{"compound": "LiSrPdP2", "space_group": "I-4m2", "method": "r2SCAN meta-GGA", "mean Bader charge (Li) [e]": 0.86, "mean Bader charge (Sr) [e]": 1.39, "mean Bader charge (Pd) [e]": -0.42, "mean Bader charge (P) [e]": -0.92}
{"compound": "RaScF5", "space_group": "Cmcm", "method": "r2SCAN meta-GGA", "mean Bader charge (Ra) [e]": 1.79, "mean Bader charge (Sc) [e]": 2.25, "mean Bader charge (F) [e]": -0.81}
{"compound": "Tl3CeU2Te6", "space_group": "C2/m", "method": "r2SCAN+rVV10", "mean Bader charge (Tl) [e]": 0.49, "mean Bader charge (Ce) [e]": 1.66, "mean Bader charge (U) [e]": 1.69, "mean Bader charge (Te) [e]": -1.08}
{"compound": "TiCu5Au6", "space_group": "Immm", "method": "r2SCAN meta-GGA", "mean Bader charge (Ti) [e]": 1.61, "mean Bader charge (Cu) [e]": 0.34, "mean Bader charge (Au) [e]": -0.55}
{"compound": "NbW6Mo5", "space_group": "Immm", "method": "r2SCAN meta-GGA", "mean Bader charge (Nb) [e]": 0.75, "mean Bader charge (W) [e]": -0.17, "mean Bader charge (Mo) [e]": 0.05}
{"compound": "Ca2LaIr", "space_group": "Pnma", "method": "r2SCAN meta-GGA", "mean Bader charge (Ca) [e]": 1.18, "mean Bader charge (La) [e]": 0.42, "mean Bader charge (Ir) [e]": -2.78}
{"compound": "Cs2ReO2S2", "space_group": "C2/c", "method": "r2SCAN+rVV10", "mean Bader charge (Cs) [e]": 0.85, "mean Bader charge (Re) [e]": 2.04, "mean Bader charge (O) [e]": -1.03, "mean Bader charge (S) [e]": -0.85}
{"compound": "Cs2PuCl5", "space_group": "Pnma", "method": "r2SCAN+U", "mean Bader charge (Cs) [e]": 0.89, "mean Bader charge (Pu) [e]": 2.04, "mean Bader charge (Cl) [e]": -0.76}
{"compound": "Zr3Tc2Au", "space_group": "P4/mmm", "method": "r2SCAN meta-GGA", "mean Bader charge (Zr) [e]": 1.44, "mean Bader charge (Tc) [e]": -1.44, "mean Bader charge (Au) [e]": -1.44}
{"compound": "RbKFe2Cl8", "space_group": "C2/m", "method": "r2SCAN+U+rVV10", "mean Bader charge (Rb) [e]": 0.89, "mean Bader charge (K) [e]": 0.89, "mean Bader charge (Fe) [e]": 1.62, "mean Bader charge (Cl) [e]": -0.63}
{"compound": "In5AtBr4", "space_group": "C2/m", "method": "r2SCAN+rVV10", "mean Bader charge (In) [e]": 0.66, "mean Bader charge (At) [e]": -0.52, "mean Bader charge (Br) [e]": -0.70}
{"compound": "K3La2BiTe6", "space_group": "C2/m", "method": "r2SCAN+rVV10", "mean Bader charge (K) [e]": 0.79, "mean Bader charge (La) [e]": 1.76, "mean Bader charge (Bi) [e]": 0.92, "mean Bader charge (Te) [e]": -1.14}
{"compound": "Sr5Pb4", "space_group": "Pnma", "method": "r2SCAN meta-GGA", "mean Bader charge (Sr) [e]": 1.32, "mean Bader charge (Pb) [e]": -1.66}
{"compound": "BaSr2Au", "space_group": "R3m", "method": "r2SCAN meta-GGA", "mean Bader charge (Sr) [e]": 1.04, "mean Bader charge (Au) [e]": -1.97}
{"compound": "Sr2Cu2Al3", "space_group": "C2/m", "method": "r2SCAN meta-GGA", "mean Bader charge (Sr) [e]": 1.24, "mean Bader charge (Cu) [e]": -1.71, "mean Bader charge (Al) [e]": 0.31}
{"compound": "Ba2MgIn7", "space_group": "P-4m2", "method": "r2SCAN meta-GGA", "mean Bader charge (Ba) [e]": 1.25, "mean Bader charge (Mg) [e]": 1.34, "mean Bader charge (In) [e]": -0.55}
{"compound": "K3Sc2PaTe6", "space_group": "C2/m", "method": "r2SCAN+rVV10", "mean Bader charge (K) [e]": 0.78, "mean Bader charge (Sc) [e]": 1.67, "mean Bader charge (Pa) [e]": 1.86, "mean Bader charge (Te) [e]": -1.26}
{"compound": "Fe2Si", "space_group": "Pnma", "method": "r2SCAN meta-GGA", "mean Bader charge (Fe) [e]": 0.06, "mean Bader charge (Si) [e]": -0.12}
{"compound": "Na5Eu4Si4O16F", "space_group": "I-4", "method": "r2SCAN meta-GGA", "mean Bader charge (Na) [e]": 0.89, "mean Bader charge (Eu) [e]": 2.16, "mean Bader charge (Si) [e]": 3.30, "mean Bader charge (O) [e]": -1.59, "mean Bader charge (F) [e]": -0.84}
{"compound": "Rb2KGaSb2", "space_group": "Ibam", "method": "r2SCAN+rVV10", "mean Bader charge (Rb) [e]": 0.74, "mean Bader charge (K) [e]": 0.71, "mean Bader charge (Ga) [e]": 0.28, "mean Bader charge (Sb) [e]": -1.23}
{"compound": "C4H10ClF2N", "space_group": "P21/c", "method": "r2SCAN+rVV10", "mean Bader charge (C) [e]": 0.38, "mean Bader charge (H) [e]": 0.17, "mean Bader charge (N) [e]": -1.12, "mean Bader charge (Cl) [e]": -0.77, "mean Bader charge (F) [e]": -0.69}
{"compound": "Sc4ZrN4", "space_group": "I4/m", "method": "r2SCAN meta-GGA", "mean Bader charge (Sc) [e]": 1.71, "mean Bader charge (Zr) [e]": 1.02, "mean Bader charge (N) [e]": -1.96}
{"compound": "CaIrO4", "space_group": "P21", "method": "r2SCAN meta-GGA", "mean Bader charge (Ca) [e]": 1.63, "mean Bader charge (Ir) [e]": 2.27, "mean Bader charge (O) [e]": -0.97}
{"compound": "Ti3GaC", "space_group": "C2/m", "method": "r2SCAN meta-GGA", "mean Bader charge (Ti) [e]": 1.15, "mean Bader charge (Ga) [e]": -1.30, "mean Bader charge (C) [e]": -2.14}